We ran r²SCAN on Zn4ScLa (space group P6/mmm) and found that its C_abs/V of a small sphere in water (400–700 nm) is 22 μm²/μm³ and its C_abs/V of a small sphere in water (700–1350 nm) is 7.3 μm²/μm³.
When ScPS (space group P4/nmm) is calculated with r²SCAN, the volume is 17 Å3/atom.
We ran r2SCAN+rVV10 on C5H8NO4Tl (space group P2_1) and found that its b-axis hole mass mh,b is 1.9 m_e and its hole effective mass along the a axis is 4.4 m_e.
We ran r²SCAN on WHgO4 (space group C2/c) and found that its stiffness matrix element C11 is 262 GPa, its stiffness matrix element C12 is 89.6 GPa, its stiffness matrix element C13 is 76.4 GPa, its stiffness matrix element C22 is 86.2 GPa, its stiffness matrix element C23 is 33.4 GPa and its stiffness matrix element C33 is 126 GPa.
We ran r2SCAN+rVV10 shifted to the HSE06 gap on CuYCaTe3 (space group P2_1/m) and found that its n(0) is 2.85, its ε_inf is 8.11, its index of refraction at 589 nm is 3.30, its double refraction at long wavelengths is 0.113, its optical anisotropy Δn (589 nm) is 0.293 and its photon energy hν at the 1 per micron onset of direct absorption is 1.99 eV.
When PuCu2Na2Te4 (space group C2/m) is calculated with r2SCAN+rVV10, the 3d orbital population per Cu atom (occupied states) is 9.8, the EF-referenced center of mass of the occupied Cu 3d partial DOS is -2.38 eV, the 6d orbital population per Pu atom (occupied states) is 2.5, the 5f orbital population per Pu atom (occupied states) is 5.3, the EF-referenced center of mass of the occupied Pu 5f partial DOS is -1.23 eV and the 5s orbital population per Te atom (occupied states) is 1.7.
When LaSrLiO3 (space group Pnma) is calculated with r²SCAN, the valence-band separation Ev1 − Ev2 is 0.00 eV.
When Ra2GeF8 (space group C2/m) is calculated with r²SCAN, the mean Bader charge on radium atoms is 1.79 e, the mean Bader charge on germanium atoms is 2.81 e and the mean Bader charge on fluorine atoms is -0.80 e.
We ran r²SCAN on MgCo4Ga11 (space group P2/m) and found that its volume is 15 Å3/atom.
We ran r²SCAN on SnGeMoO6 (space group P4_2nm) and found that its average Bader volume per Sn atom is 9.8 Å^3, its average Bader volume per Ge atom is 6.3 Å^3, its average Bader volume per Mo atom is 10.5 Å^3 and its average Bader volume per O atom is 12.0 Å^3.
When Cu3RhNi (space group Cc) is calculated with r²SCAN, the 3d orbital population per Ni atom (occupied states) is 8.9, the EF-referenced center of mass of the occupied Ni 3d partial DOS is -1.73 eV, the 4d orbital population per Rh atom (occupied states) is 8.4, the EF-referenced center of mass of the occupied Rh 4d partial DOS is -2.85 eV, the 3d orbital population per Cu atom (occupied states) is 9.8 and the EF-referenced center of mass of the occupied Cu 3d partial DOS is -2.84 eV.
When V3PtBe8 (space group P3m1) is calculated with r²SCAN, the reflectance at a wavelength of 450 nm is 54 %, the reflectance at a wavelength of 550 nm is 53 %, the reflectance at a wavelength of 633 nm is 53 % and the reflectance at a wavelength of 650 nm is 54 %.
We ran r2SCAN shifted to the HSE06 gap on Na3MoO3N (space group Pmn21) and found that its photon energy hν at the 1 per micron onset of direct absorption is 5.25 eV, its calculated absorption onset relative to the band gap is 0.18 eV, its photon energy hν at the 10 per micron onset of direct absorption is 5.31 eV, its direct optical absorption coefficient α at λ = 589 nm is 0.00 per μm and its ideal PCE at 0.5 μm absorber thickness (direct transitions only) is 0.0 %.
When Sr(BF4)(PF6) (space group P-62m) is calculated with r²SCAN, the calculated smallest direct gap is 8.64 eV.
We ran r2SCAN+rVV10 on AuAgF5 (space group C2/c) and found that its EFG tensor eigenvalue Vzz for Ag is 13.3 ×10²¹ V/m² and its electric field gradient asymmetry η at the silver nucleus is 0.87.
We ran r²SCAN on TiP4O12 (space group C2/c) and found that its electron DOS mass mde is 6.6 m_e, its NC (300 K) is 4.3e+20 cm⁻³, its energy separation to the next conduction band is 0.06 eV, its valence-band hole effective mass is 7.6 m_e, its DOS effective mass m*_DOS (holes) is 11 m_e and its 300 K effective density of valence-band states NV is 9.4e+20 cm⁻³.
We ran r2SCAN+rVV10 on C10H11NO2 (space group P-1) and found that its stiffness matrix element C11 is 24.8 GPa, its stiffness matrix element C12 is 11.5 GPa, its stiffness matrix element C13 is 12.4 GPa, its stiffness matrix element C22 is 19.9 GPa, its stiffness matrix element C23 is 9.6 GPa and its stiffness matrix element C33 is 36.9 GPa.
We ran r²SCAN on In9Sc2Sr (space group P4/mmm) and found that its N(EF) is 0.50 per eV per atom.
When Al2Ga6Zn (space group P-6m2) is calculated with r²SCAN, the ε2^inter(0.5 eV) is 307, the ε2^inter(0.75 eV) is 138, the ε2^inter(1 eV) is 74, the ε2^inter(1.25 eV) is 47, the ε2^inter(1.5 eV) is 29 and the ε2^inter(2 eV) is 12.
When NaHgAlCl4 (space group P21/m) is calculated with r2SCAN + SOC, the valence-band spin splitting is 0.00 meV, the valence-band spin-splitting strength αv is 0.00 eV Å, the spin splitting ΔCB is 0.00 meV and the k-linear conduction-band spin-splitting coefficient is 0.00 eV Å.
We ran r2SCAN+rVV10 on the 237Np Mössbauer spectrum of Np2UCs2S6 (space group C2/m) and found that its Np IS vs. NpAl2 is 19 mm/s.
We ran r²SCAN on Mn2Ce3N6 (space group I4/mmm) and found that its volume is 12 Å3/atom.
When TiCrLaO6 (space group P-31c) is calculated with r2SCAN+U, the unsigned quadrupole coupling constant (QCC) of Cr is 41.8 MHz, the highest ν_NQR(Cr) is 20.9 MHz, the EFG tensor eigenvalue Vzz for Ti is 0.61 ×10²¹ V/m², the electric field gradient asymmetry η at the titanium nucleus is 0.00, the unsigned quadrupole coupling constant (QCC) of Ti is 3.63 MHz and the highest ν_NQR(Ti) is 0.778 MHz.
We ran r²SCAN on HfTiN2 (space group P4/mmm) and found that its CIELAB lightness is 92, its a* is -5, its CIE b* is 33 and its CIELAB chroma C* is 33.